According to HSE06 on r2SCAN+rVV10 geometries, tetragonal (P42/nmc) Hf0.5Zr0.5O2 with Sr on 3.12% of the cation sites and compensating vacancies on 1.56% of the O sites (clamped to the polar phase's (001) plane at 0% biaxial strain, in its own lowest orientation, one quasi-random Zr16Hf15SrO63 cell) (remark: the same calculation in r2SCAN+rVV10 missed its lab check; the tetragonal cell is distorted, and is tetragonal only on average) has a ΔE relative to the polar Pca2_1 film of 35.6 meV per formula unit. At the r2SCAN meta-GGA level, antipolar Pbca-HfO2 with 6.25% of the host cations replaced by tin (clamped to the polar phase's (001) plane at -2% biaxial strain, in its own lowest orientation, one quasi-random Hf30Sn2O64 cell) (remark: not checked against measurements) shows a ΔE relative to the polar Pca2_1 film of -39.4 meV per formula unit.